First-principles data

Compound  Case  Method  Remark  Result
amorphous Al2O3 surface bearing 7.2 OH groups per nm²  reaction O-[C6H12BO2]* + MoO2Cl2 → O-MoO2Cl* + [C6H12BO2]Cl at a full inhibitor layer of pinacolborane (bound by HBpin + H* → BC6H12O2* + H2; 2.7 per nm²), 1.11 nm² cell, gas at 10 Pa  transition-state theory on rev-vdW-DF2//r2SCAN+rVV10  not checked against measurements; an unconfirmed saddle; one patch of a glass that a learned potential made; the slab has a lower form; with estimated vibrations  log10 of the net rate per site in s⁻¹ at 250 °C, for this reaction in the absence of competing ones -5.9; log10 of the net rate per site in s⁻¹ at 400 °C, for this reaction in the absence of competing ones -4.8; log10 of the net rate per site in s⁻¹ at 550 °C, for this reaction in the absence of competing ones -4.1
amorphous HfO2 surface bearing 6.7 OH groups per nm²  reaction O-H* + SiMe2(nOct)(NMe2) → O-SiMe2(nOct)* + HNMe2 (SiMe2(nOct)(NMe2) = (dimethylamino)dimethyl(octyl)silane), 2.39 nm² cell, gas at 10 Pa  transition-state theory on r2SCAN+rVV10  this method missed its lab check on sticking probabilities; a lower path may exist; one patch of a glass that a learned potential made  log10 of the reverse rate constant in s⁻¹ at 250 °C -5.2; decadic logarithm of the reaction probability per incident molecule at 250 °C -8.8
bare TiN(100)  H2 adsorbed on a full inhibitor layer of benzotriazole (bound by benzotriazole → C6H4N3* + ½ H2; 5.0 per nm²), 1.78 nm² cell  r2SCAN+rVV10  -  difference in cell dipole moment, after minus before adsorption (positive if its positive end points outward) 0.01 e Å; Φ(with adsorbate) − Φ(without adsorbate) -0.02 eV; zero-point vibrational energy correction to E_ads 0.14 eV; adsorption entropy ΔS_ads at 250 °C and 1 bar, harmonic approximation -108 J/(mol K)
bare Ru(0001) surface  reaction [C5H14NSi]* + Hf(MeCp)2Me2 → Me* + [C5H14NSi]Hf(MeCp)2Me* (Hf(MeCp)2Me2 = dimethylbis(methylcyclopentadienyl)hafnium) at a full inhibitor layer of (dimethylamino)trimethylsilane (bound by SiMe3(NMe2) → SiC5H14N* + ½ H2; 1.9 per nm²), 1.57 nm² cell, gas at 10 Pa  transition-state theory on rev-vdW-DF2//r2SCAN+rVV10  not checked against measurements; from a constrained structure, not a true saddle; the product can fall back, so it assumes a further step that takes 1 s; the top may be a constrained point on the way into the layer; with estimated vibrations  log10 of the net rate per site in s⁻¹ at 150 °C, for this reaction in the absence of competing ones -15.4; log10 of the net rate per site in s⁻¹ at 250 °C, for this reaction in the absence of competing ones -15.3; log10 of the net rate per site in s⁻¹ at 350 °C, for this reaction in the absence of competing ones -15.2
amorphous SiO2 surface bearing 4.1 OH groups per nm²  reaction CoCp(CO)2 → Co(C5H5)(CO)* + CO (CoCp(CO)2 = dicarbonyl(cyclopentadienyl)cobalt) at a full inhibitor layer of bis(dimethylamino)dimethylsilane (bound by SiMe2(NMe2)2 + H* → SiC4H12N* + C2H7N; 2.1 per nm²), less one molecule per cell,, 1.45 nm² cell  r2SCAN+rVV10  one patch of a glass that a learned potential made; the reference layer relaxed to a lower form; the slab has a lower form  QTAIM charge of the reacting O atom at the transition state -1.65 e; QTAIM charge of the reacting Co atom at the transition state 0.77 e; QTAIM charge of the reacting C atom at the transition state 1.09 e
bare Cu(111) surface  AlCl3 adsorbed on a full inhibitor layer of aniline (bound by aniline → C6H6N* + ½ H2; 5.4 per nm²), 1.48 nm² cell  transition-state theory on r2SCAN+rVV10  not checked against measurements; with estimated vibrations  Ea(molecular desorption, 250 °C) in the Arrhenius rate law 0.77 eV; log10 of the frequency factor for molecular desorption in s⁻¹ at 250 °C 16.4; log10 of the molecular desorption rate constant in s⁻¹ at 150 °C 7.3; log10 of the molecular desorption rate constant in s⁻¹ at 250 °C 9.0; log10 of the molecular desorption rate constant in s⁻¹ at 350 °C 10.2
bare W(110) surface  (cyclopentadienyl)trimethoxohafnium adsorbed on a full inhibitor layer of aniline (bound by aniline → C6H6N* + ½ H2; 2.7 per nm²), less one molecule per cell,, 1.48 nm² cell  transition-state theory on r2SCAN+rVV10  not checked against measurements; with estimated vibrations  Ea(molecular desorption, 250 °C) in the Arrhenius rate law 1.26 eV; log10 of the frequency factor for molecular desorption in s⁻¹ at 250 °C 24.4; log10 of the molecular desorption rate constant in s⁻¹ at 150 °C 9.3; log10 of the molecular desorption rate constant in s⁻¹ at 250 °C 12.2
amorphous Si3N4 functionalized with fluorine at 4.3 atoms/nm² and NH at 4.3 groups/nm²  reaction Ru(EtCp)2 → Ru(EtCp)* + EtCp* (opening one of the surface's Si-N bonds; Ru(EtCp)2 = bis(ethylcyclopentadienyl)ruthenium), 1.16 nm² cell, gas at 10 Pa  transition-state theory on HSE06-D3(BJ)//r2SCAN+rVV10  r2SCAN+rVV10 missed its lab check on sticking probabilities; crowded by its periodic images; its edge-sharing tetrahedra may be unusually reactive; one patch of a glass that a learned potential made; the product can fall back, so it assumes a further step that takes 1 s; the slab has a lower form; with estimated vibrations  log10 of the net rate per site in s⁻¹ at 150 °C, for this reaction in the absence of competing ones -34.3; log10 of the net rate per site in s⁻¹ at 250 °C, for this reaction in the absence of competing ones -30.4; log10 of the net rate per site in s⁻¹ at 350 °C, for this reaction in the absence of competing ones -27.7; log10 of the net rate per site in s⁻¹ at 450 °C, for this reaction in the absence of competing ones -25.7